First-principles data

| Compound | Symmetry | Case | Functional | Remark | Total spin moment per cell [μB] | Maximum site-projected spin moment [μB] |
|---|---|---|---|---|---|---|
| ordered In0.75Ga0.25Se0.75S0.25 | P3m1 | substitutional Sb impurity at the Se site (Sb_Se) (site 2 of 3), under -1.5% of biaxial strain in the (0001) plane (on the ordered crystal's own axes), 16.7% Sb | r2SCAN+D3(BJ) | doubtful | 0.290 | 0.100 |
| α-Si3N4 | - | substitutional Ge impurity at the N site (Ge_N) (site 2 of 4), 1 in 16 | PBE+D3(BJ) | doubtful | 0.500 | 0.086 |
| VCoSi | F-43m | neutral Co vacancy defect (Va_Co), 24-atom cell | r²SCAN | - | 1 | 0.334 |
| CdZn2O3 | Imm2 | Cu substituting for Zn, 1 in 10 | r²SCAN | - | 1 | 0.651 |
| AlB5N6 | Cm | Se substituting for N (site 2 of 6), 1 in 18 | optB88-vdW | - | 1 | 0.282 |
| YIn2AlO6 | R3 | substitutional Ce impurity at the Y site (Ce_Y), 25% Ce | GGA-PBE | - | 1 | 1.000 |
| MgSiO3 | C2/m | substitutional Cu impurity at the Mg site (Cu_Mg), 1 in 6 | PBEsol+U | - | 1 | 0.638 |
| ordered Mg0.25Zn0.75O | P3m1 | substitutional Ag impurity at the Mg site (Ag_Mg), 1 in 4 | PW91 | - | 1 | 0.304 |
| ScAlN2 | Pna21 | neutral N vacancy (site 2 of 2), 32-atom cell | GGA-PBEsol | - | 1 | 0.080 |
| wurtzite BP | P6_3mc | neutral Cu interstitial (Cu_i), 36-atom cell | MS2 | doubtful | 0.168 | 0.020 |
| ordered AlP0.5As0.5 | R3m | neutral Al vacancy defect (v_Al) (next to 3 As and 1 P), under +1% of biaxial strain in the (0001) plane ({111} on the underlying cubic axes), 64-atom cell | PBE+D3(BJ) | doubtful: the moment doesn't fit the electron count, so bands are partly filled on this k-mesh | 1.5 | 0.169 |
| Al3P2As | P3m1 | substitutional Te impurity at the As site (Te_As), 1 in 4 | GGA-PBE | doubtful | 0.111 | 0.002 |
| Sn3Ge3N8 | P-6 | C substituting for N (next to 1 Ge and 2 Sn), 1 in 16 | r²SCAN | - | 1 | 0.413 |
| HfZrSnS6 | P3m1 | Bi substituting for Zr, 1 in 4 | r2SCAN+rVV10 | doubtful | 0.007 | 0.001 |
| ReO3-type WO3 | - | neutral H interstitial (H_i), 32-atom cell | GGA-PBE | - | 0.998 | 0.383 |
| K4ZnP2 | R-3m | substitutional Ag impurity at the Zn site (Ag_Zn), under +3% of biaxial strain in the (0001) plane (on the ordered crystal's own axes), 1 in 4 | GGA-PBEsol | - | 1 | 0.145 |
| ordered InGa0.5Al0.5O3 | P-6m2 | substitutional Mg impurity at the In site (Mg_In), 25% Mg | PBE+D3(BJ) | - | 1 | 0.291 |
| ordered Ga0.5Al1.5O3 | R3 | substitutional Pb impurity at the Ga site (Pb_Ga), 1 in 4 | GGA-PBE | - | 0.997 | 0.267 |
| fergusonite YNbO4 | - | substitutional N impurity at the O site (N_O) (3-fold site), 12.5% N | r²SCAN | - | 1 | 0.531 |
| ordered In0.8Al0.2P | Cm | substitutional Pb impurity at the In site (Pb_In) (site 2 of 4), 1 in 12 | GGA-PBE | doubtful | 0.200 | 0.041 |
| Ge3N4 | P31c | substitutional In impurity at the Ge site (In_Ge) (site 2 of 2), 1 in 12 | GGA-PBEsol | doubtful | 0.500 | 0.149 |
| AlGaCl6 | - | Pb substituting for Ga in a sheet, 1 in 4 | r²SCAN | - | 1 | 0.205 |
| fluorite CaF2 | - | substitutional Ag impurity at the Ca site (Ag_Ca), 1 in 8 | PBE+D4 | - | 1 | 0.600 |
| monoclinic KO3Cl | P2_1/m | neutral K vacancy defect (v_K), 40-atom cell | PBEsol+D3 | - | 0.994 | 0.065 |
| ordered LaTa0.5Nb0.5O4 | P2 | neutral La vacancy defect (v_La) (site 2 of 2), 24-atom cell | r²SCAN | - | 3 | 0.526 |
| beta-ZrNI | - | neutral N vacancy defect (v_N), 24-atom cell | HSE | doubtful | 0.500 | 0.053 |
| GeSi5C6 | P3m1 | neutral Cu interstitial (Cu_i), 48-atom cell | B3LYP | doubtful | 0.500 | 0.021 |
| ordered Si0.5Ge2.5N4 | Pm | neutral Ge vacancy defect (v_Ge) (site 3 of 5), 28-atom cell | r2SCAN+rVV10 | - | 4 | 0.648 |
| Hg6S3Se2Te | P3m1 | substitutional P impurity at the S site (P_S) (site 3 of 3), 8.33% P | GGA-PBE | doubtful | 0.392 | 0.043 |
| ordered In0.6Al0.4P0.6As0.4 | Cm | neutral As vacancy defect (v_As) (next to 4 Al), 30-atom cell | GGA-PBE | doubtful | 0.247 | 0.016 |
| In3As2Sb | P3m1 | Sn substituting for Sb, 1 in 4 | r²SCAN | doubtful: the moment doesn't fit the electron count, so bands are partly filled on this k-mesh | 0.666 | 0.140 |
| AlSb | - | neutral Al vacancy defect (v_Al), 32-atom cell | GGA-PBE | doubtful: the moment doesn't fit the electron count, so bands are partly filled on this k-mesh | 1.847 | 0.246 |